Computed values

We ran HSE06 hybrid DFT on H interstitial in an amorphous In-Si mixed oxide (In:Si = 14:1 by moles of metal) (model 3 (152 atoms/cell)) (remark: a learned potential made the glass; the activation energy is too high, to judge by measurements on In-Ga-Zn oxides) and found that its percolation threshold energy for long-range hopping above the most stable site, charge state +1 is 1.26 eV.